Measurements on Ba0.5Sr0.5TiO3 (alloy, Pm-3m) find an optical gap of 3.05 eV (film, spin-coated at 5500 rpm on Si, annealed at 850 C, Tauc plot from reflectance). With LDA, we obtain for ordered Ba<sub>0.5</sub>Sr<sub>0.5</sub>TiO<sub>3</sub> [P4/mmm, No. 123] ((001) plane strained biaxially by -0.8%) a theoretical band gap of 1.7 eV. Calculations on ordered Cd<sub>0.6</sub>Mg<sub>0.4</sub>Te [R3m, No. 160] (+2.4% biaxial (0001) strain at constant perpendicular cell length) with LDA yield an electron effective mass of 0.07 m_e. Calculations on Zr<sub>5</sub>Ta [P-62m, No. 189] with r²SCAN yield a density of 7.846 g/cm³, a mean distance to the nearest neighbour of 3.089 Å, a lattice constant a of 5.525 Å, a lattice constant c of 5.100 Å and a mean distance from the Zr site to its 12 nearest neighbours of 3.174 Å. With GGA-PBEsol, we obtain for InHOSe [P2<sub>1</sub>/m, No. 11] an electron effective mass of 0.16 m_e. Calculations on Zr<sub>2</sub>WAl [P4/mmm, No. 123] with GGA-PBEsol (remark: without LO-TO splitting) yield a highest zone-center phonon of 276 cm-1. With r2SCAN+rVV10, we obtain for Ge<sub>6</sub>SnSe<sub>8</sub> [R-3, No. 148] a lattice constant a of 9.190 Å, a lattice constant c of 15.91 Å, a density of 5.077 g/cm³, a mean distance to the nearest neighbour of 2.538 Å, a shortest distance from Sn to its first shell of neighbours of 2.724 Å and a longest distance from Sn to its first shell of neighbours of 2.724 Å. Calculations on Co<sub>3</sub>Rh<sub>5</sub> [P4/mmm, No. 123] with GGA-PBEsol yield a formation energy of 0.1 eV/atom. With AK13, we obtain for MgCrF<sub>5</sub> [C2/c, No. 15] (constrained to the MnCrF<sub>5</sub> lattice) a largest spin moment on one atom of 2.925 μB. With PET-OMat-S (machine-learned potential), we obtain for Mn<sub>2</sub>FePd<sub>9</sub> [P-3m1, No. 164] a volume of 15 Å³/atom. Calculations on Hf<sub>6</sub>NiBi<sub>2</sub> [P-62m, No. 189] with r2SCAN+rVV10 yield a density of states within about 0.2 eV of the Fermi level of 0.551 states/eV per atom. Calculations on SrMnSb<sub>2</sub> [P4/nmm, No. 129] with PET-OMat-S (machine-learned potential) yield a volume of 27 Å³/atom. Calculations on ordered Y<sub>2</sub>Co<sub>2</sub>In<sub>0.5</sub>Ga<sub>0.5</sub> [C2, No. 5] (spin-restricted) with HISS yield a theoretical band gap of 0.0 eV. Calculations on Ag<sub>2</sub>InSbSe<sub>4</sub> [Cmme, No. 67] with MS-B86bl (remark: doubtful: it includes the strain energy of another functional's geometry) yield an energy relative to the I-4m2 order of -0.319 meV/atom. Calculations on Y2Ir4InGe3 [P-4m2] with AM05 yield a theoretical band gap of 0.0 eV. With r2SCAN+D3(BJ), we obtain for C28H22O2S4 [P21/c] (at 1.5 GPa) a longest distance from H to its first shell of neighbours of 1.089 Å. Calculations on MnCoPd<sub>2</sub> [C2/m, No. 12] (constrained to the MnCoNi<sub>2</sub> lattice) with LDA yield a theoretical band gap of 0.0 eV. Calculations on CrIr2Ge [Fm-3m] with GGA-PBEsol yield a volume of 14 Å³/atom. With GGA-PBEsol, we obtain for MnFePd2Ni4 [P4/mmm] (+1% biaxial strain in the (001) plane) a lattice constant a of 3.678 Å, a lattice constant c of 7.123 Å, a density of 9.624 g/cm³, a mean distance to the nearest neighbour of 2.550 Å, a shortest distance from Ni to its first shell of neighbours of 2.539 Å and a longest distance from Ni to its first shell of neighbours of 2.601 Å. With MACE-MPA-0 (machine-learned potential), we obtain for Hf<sub>5</sub>RhNi<sub>4</sub> [P4/mmm, No. 123] a bulk modulus of 144 GPa. With PBEsol+DMFT, we obtain for MnNi<sub>2</sub> [Cm, No. 8] a largest lasting moment of a d shell in the paramagnet of 3.435 μB and a largest instantaneous moment of a d shell of 3.616 μB. With rVV10, we obtain for C<sub>24</sub>H<sub>12</sub>Br<sub>6</sub> [P-1, No. 2] a formation energy of 0.0 eV/atom. With GGA-PBEsol, we obtain for Co<sub>2</sub>Pt [P-3m1, No. 164] (remark: doubtful) a magnetocrystalline anisotropy (positive for an easy axis) of 0.001 meV/atom and a magnetocrystalline anisotropy per volume (positive for an easy axis) of 0.016 MJ/m³. Calculations on NaBiSTe [R3m, No. 160] with r²SCAN yield a formation energy of -0.7 eV/atom. Calculations on YSi<sub>3</sub> [Pm-3m, No. 221] with GGA-PBEsol yield a density of 4.200 g/cm³, a mean distance to the nearest neighbour of 2.893 Å, a lattice constant a of 4.091 Å and a mean distance from the Y site to its 12 nearest neighbours of 2.893 Å. Calculations on ZrAu6Al [P4/mmm] with MGGAC yield a density of states within about 0.2 eV of the Fermi level of 0.539 states/eV per atom. Calculations on CuHgTlTe3 [Cm] (on the lattice of CuHgInTe3) with r2SCAN+SOC yield a theoretical band gap of 0.0 eV. With r2SCAN+SOC, we obtain for BaMgZn<sub>2</sub> [R3m, No. 160] a formation energy of -0.2 eV/atom. With r2SCAN+D3(BJ), we obtain for ordered AlTe<sub>0.5</sub>Se<sub>0.5</sub> [P-6m2, No. 187] a hole mass (harmonic mean over directions) of 0.434 m_e. With optB88-vdW, we obtain for MnCo<sub>2</sub>Se<sub>4</sub> [C2/m, No. 12] a magnetic moment of 0.7 μB/atom. With r²SCAN, we obtain for Cu<sub>3</sub>Ni [P6<sub>3</sub>/mmc, No. 194] a formation energy of 0.0 eV/atom. Calculations on NiSi<sub>2</sub>P<sub>3</sub> [Imm2, No. 44] (-1.5% uniaxial strain parallel to [001]) with r²SCAN yield a volume of 17 Å³/atom. Calculations on TiWAl<sub>10</sub> [P312, No. 149] ((0001) plane strained biaxially by +0.5%) with PBEsol+DMFT yield a largest lasting moment of a d shell in the paramagnet of 0.407 μB, a largest instantaneous moment of a d shell of 1.696 μB and a mass enhancement of the quasiparticles of 1.171.